First-principles data

[LDA] monoclinic Ni7Sc3B2 (space group C2/m), neutral Sc monovacancy (16-fold site), 36-atom cell, from the pure elements (remark: doubtful: it includes the strain energy of another functional's geometry): formation enthalpy = 2.2 eV
[mBJ] monoclinic Sn2Pb4Te5Se (space group C2/m): orientationally averaged effective hole mass (harmonic average) = 0.125 m0
[r²SCAN] tetragonal Ni3PdLa2As4 (space group P-4m2), neutral As-on-Ni antisite defect (4-fold site), 30-atom cell: mean outward relaxation of the nearest neighbours around the defect = 0.324 angstrom, greatest distance moved by any host atom = 0.343 angstrom
[SOGGA11] cubic AlMn (space group Pm-3m): total spin moment ms of the cell = 28.65 μB, maximum atom-resolved spin moment = 1.757 μB; vs observed: AlMn (τ, P4/mmm): ordered moment = 1.94 μB (for Mn)
[r²SCAN] 1T-SiTe2 (space group P-3m1): near-Fermi-level density of states (DOS, window half-width ≈ 0.4 eV) = 0.397 states/eV per atom
[HSE06] hexagonal Cr2Mo (space group P63/mmc): near-Fermi-level density of states (DOS, window half-width ≈ 0.4 eV) = 0.817 states/eV per atom
[PET-MAD-S 1.6 (machine-learned potential)] orthorhombic AgBa2 (space group Pnma): lowest optical phonon frequency at Γ (imaginary shown as negative) = 11.25 cm-1
[LDA] monoclinic PtSn3S5Se3 (space group Pm), substitutional Cl impurity at the S site (site 1 of 5), 1 in 10 (remark: doubtful: it includes the strain energy of another functional's geometry): substitution energy = -0.7 eV
[r²SCAN] BaOsFeO6 (space group P312), neutral O interstitial, 27-atom cell, from the pure elements: formation enthalpy = 1.0 eV
[PBEsol] AgCl (space group R3m), Se substituting for Cl (site 2 of 4), 1 in 16: substitution energy = 1.4 eV
[HSE06] Cs2PSe5 (space group P-1), Te substituting for P, 1 in 4: calculated max. energy gap near EF = 1.264 eV, calculated energy gap between occupied and unoccupied states = 0.927 eV, total spin moment ms of the cell = 1 μB, maximum atom-resolved spin moment = 0.274 μB
[HSE06] IrCo3Si2 (space group Pmc21), neutral O interstitial, 24-atom cell: near-Fermi-level density of states (DOS, window half-width ≈ 0.4 eV) = 0.231 states/eV per atom, near-EF spin polarization = 10.53 %, total spin moment ms of the cell = 14.32 μB, maximum atom-resolved spin moment = 1.857 μB
[PET-OMat-S (machine-learned potential)] HfMnIr2Co2Al2 (space group P-4m2), In substituting for Al (8-fold site), 1 in 8: substitution energy = 1.9 eV
[r²SCAN] tetragonal V5Se4 (space group I4/m): near-Fermi-level density of states (DOS, window half-width ≈ 0.4 eV) = 0.650 states/eV per atom
[PBEsol] monoclinic Al2InAs3 (space group Cm): electron band mass = 0.07 m0
[r²SCAN] VPt3 (space group Pm-3m): near-Fermi-level density of states (DOS, window half-width ≈ 0.4 eV) = 0.877 states/eV per atom, near-EF spin polarization = 56.40 %, maximum atom-resolved spin moment = 1.752 μB; vs observed: VPt3 (phase not stated): ordered moment = 1 μB (for V, 1.7 K, atomically ordered)
[BEEF-vdW] orthorhombic Co5FeZr6 (010) surface (space group Cmmm), 13.3 Å film (remark: doubtful: it includes the strain energy of another functional's geometry): surface energy γ = 1.8 J/m^2
[r2SCAN+D3(BJ)] monoclinic MoNb2S5Se (space group Cm): mean Nb–neighbor distance (6 nearest neighbors) = 2.482 angstrom
[HSE12s] tetragonal In5AuSc (space group P4/mmm), substitutional Al impurity at the In site (11-fold site), 1 in 20: near-Fermi-level density of states (DOS, window half-width ≈ 0.4 eV) = 0.375 states/eV per atom
[r²SCAN] L12 CrNi3 (space group Pm-3m), Mo substituting for Cr, 1 in 8: substitution energy = -0.1 eV
[HSE06] LiSc2NbO6 (space group R3): unit cell dimension a = 5.272 angstrom, lattice constant c = 14.41 angstrom
[HSE06] orthorhombic YbBr2 (010) surface (space group Pbcn), 8.1 Å film: calculated energy gap = 3.0 eV
[rMS-RPBEl] monoclinic In3SbS6 (010) surface (space group P21/m), 7.7 Å film (remark: doubtful: it includes the strain energy of another functional's geometry): surface energy γ = 0.1 J/m^2
[PBEsol] hexagonal IrLa (10-10) surface (space group P63/mmc), 11.5 Å film: surface energy γ = 1.0 J/m^2